First-principles data

monoclinic strontium cobalt tungstate, at a temperature of 300 K by r2SCAN+U => lattice thermal conductivity within one 100 nm grain (a) 2.6 W/(m K), lattice thermal conductivity within one 100 nm grain (b) 2.6 W/(m K), lattice thermal conductivity within one 100 nm grain (c) 2.7 W/(m K)
Zr2Se3S3 (Pm), at 600 K by r2SCAN+rVV10 => lattice thermal conductivity within one 100 nm grain (a) 2.4 W/(m K), lattice thermal conductivity within one 100 nm grain (b) 5.2 W/(m K), lattice thermal conductivity within one 100 nm grain (c) 0.39 W/(m K)
Fe$_{2}$PdO$_{5}$ (C2/c, No. 15), at a temperature of 600 K by r2SCAN+U => lattice thermal conductivity within one 100 nm grain (a) 3.3 W/(m K), lattice thermal conductivity within one 100 nm grain (b) 3.9 W/(m K), lattice thermal conductivity within one 100 nm grain (c) 4.1 W/(m K)
TiVO$_{4}$ (Pmn2$_{1}$, No. 31), at a temperature of 300 K by r2SCAN+U => lattice thermal conductivity within one 100 nm grain (a) 9.9 W/(m K), lattice thermal conductivity within one 100 nm grain (b) 9.5 W/(m K), lattice thermal conductivity within one 100 nm grain (c) 4.3 W/(m K)